Simulation summary

* lanthanum yttrium aluminum oxide LaYAl₂O₆ in P4/mmm: GW (G₀W₀@PBE) theoretical band gap 4.54 eV